First-principles data

crystal; method; remark; result
Fe₆₉Nb₁₈B₁₃ metallic glass; r²SCAN; a learned potential made the glass; "specific heat capacity in the harmonic approximation at 100 K 0.221 kJ/(kg K); specific heat capacity in the harmonic approximation at 150 K 0.302 kJ/(kg K); specific heat capacity in the harmonic approximation at 200 K 0.348 kJ/(kg K); specific heat capacity in the harmonic approximation at 250 K 0.376 kJ/(kg K); specific heat capacity in the harmonic approximation at 300 K 0.393 kJ/(kg K); specific heat capacity in the harmonic approximation at 400 K 0.413 kJ/(kg K)"
a-Hf₀.₈₇Lu₀.₁₃O₁.₁₅₆N₀.₅₁₉; r2SCAN+rVV10; a learned potential made the glass; "specific heat capacity in the harmonic approximation at 100 K 0.111 kJ/(kg K); specific heat capacity in the harmonic approximation at 150 K 0.160 kJ/(kg K); specific heat capacity in the harmonic approximation at 200 K 0.199 kJ/(kg K); specific heat capacity in the harmonic approximation at 250 K 0.228 kJ/(kg K); specific heat capacity in the harmonic approximation at 300 K 0.250 kJ/(kg K); specific heat capacity in the harmonic approximation at 400 K 0.278 kJ/(kg K)"
a-Si₀.₃₅Ba₀.₃₃Al₀.₃₂O₁.₀₂₅N₀.₃₂₄; r2SCAN+rVV10; a learned potential made the glass; "specific heat capacity in the harmonic approximation at 500 K 0.582 kJ/(kg K); specific heat capacity in the harmonic approximation at 600 K 0.610 kJ/(kg K)"
a-Si₀.₉B₀.₁O₁.₃N₀.₄₃₃; r2SCAN+rVV10; a learned potential made the glass; "specific heat capacity in the harmonic approximation at 500 K 0.985 kJ/(kg K); specific heat capacity in the harmonic approximation at 600 K 1.06 kJ/(kg K)"
amorphous Fe69Ni21Zr10; r²SCAN; a learned potential made the glass; "specific heat capacity in the harmonic approximation at 500 K 0.405 kJ/(kg K); specific heat capacity in the harmonic approximation at 600 K 0.408 kJ/(kg K)"
amorphous Co52Fe33B15; r²SCAN; a learned potential made the glass; "specific heat capacity in the harmonic approximation at 500 K 0.468 kJ/(kg K); specific heat capacity in the harmonic approximation at 600 K 0.476 kJ/(kg K)"
a-As₁₇Ge₁₆Se₆₇; r2SCAN+rVV10; a learned potential made the glass; "specific heat capacity in the harmonic approximation at 500 K 0.316 kJ/(kg K); specific heat capacity in the harmonic approximation at 600 K 0.318 kJ/(kg K)"
amorphous 58SiO₂-33CaO-9ZrO₂ (mol%); r2SCAN+rVV10; a learned potential made the glass; "specific heat capacity in the harmonic approximation at 500 K 0.856 kJ/(kg K); specific heat capacity in the harmonic approximation at 600 K 0.901 kJ/(kg K)"
amorphous 40.2Nb₂O₅-42.5TiO₂-17.3La₂O₃ (mol%); r2SCAN+rVV10; a learned potential made the glass; "specific heat capacity in the harmonic approximation at 100 K 0.199 kJ/(kg K); specific heat capacity in the harmonic approximation at 150 K 0.298 kJ/(kg K); specific heat capacity in the harmonic approximation at 200 K 0.374 kJ/(kg K); specific heat capacity in the harmonic approximation at 250 K 0.430 kJ/(kg K); specific heat capacity in the harmonic approximation at 300 K 0.472 kJ/(kg K); specific heat capacity in the harmonic approximation at 400 K 0.526 kJ/(kg K)"
a-Hf₀.₄₅Mg₀.₃₉Zr₀.₁₆O₁.₄₄₇N₀.₁₀₉; r2SCAN+rVV10; a learned potential made the glass; "specific heat capacity in the harmonic approximation at 100 K 0.144 kJ/(kg K); specific heat capacity in the harmonic approximation at 150 K 0.225 kJ/(kg K); specific heat capacity in the harmonic approximation at 200 K 0.290 kJ/(kg K); specific heat capacity in the harmonic approximation at 250 K 0.338 kJ/(kg K); specific heat capacity in the harmonic approximation at 300 K 0.373 kJ/(kg K); specific heat capacity in the harmonic approximation at 400 K 0.417 kJ/(kg K)"
a-Ge₂₃Sb₂₃Se₅₄; r2SCAN+rVV10; a learned potential made the glass; "specific heat capacity in the harmonic approximation at 500 K 0.281 kJ/(kg K); specific heat capacity in the harmonic approximation at 600 K 0.282 kJ/(kg K)"
Fe₅₈B₃₅W₇ metallic glass; r²SCAN; a learned potential made the glass; "specific heat capacity in the harmonic approximation at 100 K 0.193 kJ/(kg K); specific heat capacity in the harmonic approximation at 150 K 0.283 kJ/(kg K); specific heat capacity in the harmonic approximation at 200 K 0.343 kJ/(kg K); specific heat capacity in the harmonic approximation at 250 K 0.384 kJ/(kg K); specific heat capacity in the harmonic approximation at 300 K 0.412 kJ/(kg K); specific heat capacity in the harmonic approximation at 400 K 0.447 kJ/(kg K)"
amorphous Sn10Si5S85; r2SCAN+rVV10; a learned potential made the glass; "specific heat capacity in the harmonic approximation at 100 K 0.321 kJ/(kg K); specific heat capacity in the harmonic approximation at 150 K 0.413 kJ/(kg K); specific heat capacity in the harmonic approximation at 200 K 0.474 kJ/(kg K); specific heat capacity in the harmonic approximation at 250 K 0.513 kJ/(kg K); specific heat capacity in the harmonic approximation at 300 K 0.539 kJ/(kg K); specific heat capacity in the harmonic approximation at 400 K 0.569 kJ/(kg K)"
amorphous Ge8Se65Te27; r2SCAN+rVV10; a learned potential made the glass; "specific heat capacity in the harmonic approximation at 100 K 0.204 kJ/(kg K); specific heat capacity in the harmonic approximation at 150 K 0.235 kJ/(kg K); specific heat capacity in the harmonic approximation at 200 K 0.249 kJ/(kg K); specific heat capacity in the harmonic approximation at 250 K 0.257 kJ/(kg K); specific heat capacity in the harmonic approximation at 300 K 0.261 kJ/(kg K); specific heat capacity in the harmonic approximation at 400 K 0.266 kJ/(kg K)"
amorphous Si25Se75; r2SCAN+rVV10; a learned potential made the glass; "specific heat capacity in the harmonic approximation at 500 K 0.362 kJ/(kg K); specific heat capacity in the harmonic approximation at 600 K 0.366 kJ/(kg K)"
amorphous Ni56Si23Mo21; r²SCAN; a learned potential made the glass; "specific heat capacity in the harmonic approximation at 100 K 0.212 kJ/(kg K); specific heat capacity in the harmonic approximation at 150 K 0.292 kJ/(kg K); specific heat capacity in the harmonic approximation at 200 K 0.336 kJ/(kg K); specific heat capacity in the harmonic approximation at 250 K 0.362 kJ/(kg K); specific heat capacity in the harmonic approximation at 300 K 0.377 kJ/(kg K); specific heat capacity in the harmonic approximation at 400 K 0.395 kJ/(kg K)"
amorphous Zr64Al17Sr14La5 oxynitride with 38% N; r2SCAN+rVV10; a learned potential made the glass; "specific heat capacity in the harmonic approximation at 500 K 0.525 kJ/(kg K); specific heat capacity in the harmonic approximation at 600 K 0.543 kJ/(kg K)"
a-Si₆₄H₂₇N₉ (density 2.388 g/cm³); r2SCAN+rVV10; a learned potential made the glass; "specific heat capacity in the harmonic approximation at 500 K 1.01 kJ/(kg K); specific heat capacity in the harmonic approximation at 600 K 1.06 kJ/(kg K)"
a-Ge₂₃As₁₈Se₄₁Te₁₈; r2SCAN+rVV10; a learned potential made the glass; "specific heat capacity in the harmonic approximation at 500 K 0.286 kJ/(kg K); specific heat capacity in the harmonic approximation at 600 K 0.288 kJ/(kg K)"
amorphous 83HfO₂-17WO₃ (mol%); r2SCAN+rVV10; a learned potential made the glass; "specific heat capacity in the harmonic approximation at 100 K 0.121 kJ/(kg K); specific heat capacity in the harmonic approximation at 150 K 0.177 kJ/(kg K); specific heat capacity in the harmonic approximation at 200 K 0.220 kJ/(kg K); specific heat capacity in the harmonic approximation at 250 K 0.253 kJ/(kg K); specific heat capacity in the harmonic approximation at 300 K 0.277 kJ/(kg K); specific heat capacity in the harmonic approximation at 400 K 0.309 kJ/(kg K)"
amorphous Hf91Sc9 oxynitride with 29% N; r2SCAN+rVV10; a learned potential made the glass; "specific heat capacity in the harmonic approximation at 100 K 0.113 kJ/(kg K); specific heat capacity in the harmonic approximation at 150 K 0.167 kJ/(kg K); specific heat capacity in the harmonic approximation at 200 K 0.209 kJ/(kg K); specific heat capacity in the harmonic approximation at 250 K 0.241 kJ/(kg K); specific heat capacity in the harmonic approximation at 300 K 0.265 kJ/(kg K); specific heat capacity in the harmonic approximation at 400 K 0.295 kJ/(kg K)"
a-Sb₉Te₅₄Se₃₇; r2SCAN+rVV10; a learned potential made the glass; "specific heat capacity in the harmonic approximation at 100 K 0.187 kJ/(kg K); specific heat capacity in the harmonic approximation at 150 K 0.207 kJ/(kg K); specific heat capacity in the harmonic approximation at 200 K 0.216 kJ/(kg K); specific heat capacity in the harmonic approximation at 250 K 0.220 kJ/(kg K); specific heat capacity in the harmonic approximation at 300 K 0.223 kJ/(kg K); specific heat capacity in the harmonic approximation at 400 K 0.225 kJ/(kg K)"
a-Si₀.₆₈Ca₀.₃₂O₁.₁₆N₀.₃₄₇; r2SCAN+rVV10; a learned potential made the glass; "specific heat capacity in the harmonic approximation at 500 K 0.919 kJ/(kg K); specific heat capacity in the harmonic approximation at 600 K 0.971 kJ/(kg K)"
a-Si₃₆Ge₈Se₅₆; r2SCAN+rVV10; a learned potential made the glass; "specific heat capacity in the harmonic approximation at 500 K 0.396 kJ/(kg K); specific heat capacity in the harmonic approximation at 600 K 0.402 kJ/(kg K)"
amorphous Hf57Ti23Mg20 oxide; r2SCAN+rVV10; a learned potential made the glass; "specific heat capacity in the harmonic approximation at 100 K 0.139 kJ/(kg K); specific heat capacity in the harmonic approximation at 150 K 0.215 kJ/(kg K); specific heat capacity in the harmonic approximation at 200 K 0.276 kJ/(kg K); specific heat capacity in the harmonic approximation at 250 K 0.322 kJ/(kg K); specific heat capacity in the harmonic approximation at 300 K 0.355 kJ/(kg K); specific heat capacity in the harmonic approximation at 400 K 0.398 kJ/(kg K)"
Co₇₄Zr₁₁Al₁₀Si₅ metallic glass; r²SCAN; a learned potential made the glass; "specific heat capacity in the harmonic approximation at 100 K 0.235 kJ/(kg K); specific heat capacity in the harmonic approximation at 150 K 0.316 kJ/(kg K); specific heat capacity in the harmonic approximation at 200 K 0.359 kJ/(kg K); specific heat capacity in the harmonic approximation at 250 K 0.382 kJ/(kg K); specific heat capacity in the harmonic approximation at 300 K 0.396 kJ/(kg K); specific heat capacity in the harmonic approximation at 400 K 0.411 kJ/(kg K)"
amorphous 55SiO₂-45MgO (mol%); r2SCAN+rVV10; a learned potential made the glass; "specific heat capacity in the harmonic approximation at 100 K 0.276 kJ/(kg K); specific heat capacity in the harmonic approximation at 150 K 0.450 kJ/(kg K); specific heat capacity in the harmonic approximation at 200 K 0.592 kJ/(kg K); specific heat capacity in the harmonic approximation at 250 K 0.706 kJ/(kg K); specific heat capacity in the harmonic approximation at 300 K 0.798 kJ/(kg K); specific heat capacity in the harmonic approximation at 400 K 0.931 kJ/(kg K)"
amorphous 79.5ZrO₂-20.5Al₂O₃ (mol%); r2SCAN+rVV10; a learned potential made the glass; "specific heat capacity in the harmonic approximation at 500 K 0.627 kJ/(kg K); specific heat capacity in the harmonic approximation at 600 K 0.651 kJ/(kg K)"
amorphous Fe69Co15Ta10Zr6; r²SCAN; a learned potential made the glass; "specific heat capacity in the harmonic approximation at 100 K 0.201 kJ/(kg K); specific heat capacity in the harmonic approximation at 150 K 0.265 kJ/(kg K); specific heat capacity in the harmonic approximation at 200 K 0.297 kJ/(kg K); specific heat capacity in the harmonic approximation at 250 K 0.314 kJ/(kg K); specific heat capacity in the harmonic approximation at 300 K 0.324 kJ/(kg K); specific heat capacity in the harmonic approximation at 400 K 0.335 kJ/(kg K)"
a-W₅₀N₃₉Si₁₁; r²SCAN; a learned potential made the glass; "specific heat capacity in the harmonic approximation at 500 K 0.224 kJ/(kg K); specific heat capacity in the harmonic approximation at 600 K 0.231 kJ/(kg K)"
amorphous Cu72Nb28; r²SCAN; "a learned potential made the glass; the alloy has partly unmixed"; "specific heat capacity in the harmonic approximation at 100 K 0.224 kJ/(kg K); specific heat capacity in the harmonic approximation at 150 K 0.280 kJ/(kg K); specific heat capacity in the harmonic approximation at 200 K 0.307 kJ/(kg K); specific heat capacity in the harmonic approximation at 250 K 0.320 kJ/(kg K); specific heat capacity in the harmonic approximation at 300 K 0.328 kJ/(kg K); specific heat capacity in the harmonic approximation at 400 K 0.336 kJ/(kg K)"
amorphous Si62B28Al10 oxynitride with 62% N; r2SCAN+rVV10; a learned potential made the glass; "specific heat capacity in the harmonic approximation at 100 K 0.195 kJ/(kg K); specific heat capacity in the harmonic approximation at 150 K 0.352 kJ/(kg K); specific heat capacity in the harmonic approximation at 200 K 0.497 kJ/(kg K); specific heat capacity in the harmonic approximation at 250 K 0.626 kJ/(kg K); specific heat capacity in the harmonic approximation at 300 K 0.737 kJ/(kg K); specific heat capacity in the harmonic approximation at 400 K 0.908 kJ/(kg K)"